First-principles data

| Crystal | Case | Theory | d(O–B) [Å] | d(O–C) [Å] |
|---|---|---|---|---|
| gaseous trimethoxyborane (B(OMe)3) | O atom (bonded to B and C; one of 3 alike), isolated molecule | r2SCAN+rVV10 | 1.36 | 1.42 |